Simulation summary

Within optB88-vdW on rev-vdW-DF2 geometries, an ordered monolayer of the alcohol C10H5F17O (R-OH → RO* + ½ H2, R = 1H,1H,2H,2H-perfluorodecyl) on clean Ta(110) (1-molecule cell, 2.61 molecules/nm²) (remark: not checked against measurements) is found to have a reaction energy per molecule (from the uncoated surface and the gas, negative if favourable) of -3.36 eV. An ordered monolayer of the carboxylic acid C19H38O2 (R-COOH → RCOO* + H*, R = octadecyl, H* on a surface anion) on bare AlN(10-10) (2.59 molecules per nm², 2 per cell) was studied in optB88-vdW on rev-vdW-DF2 geometries (remark: not checked against measurements), where its reaction energy per molecule (from the uncoated surface and the gas, negative if favourable) equals -6.57 eV.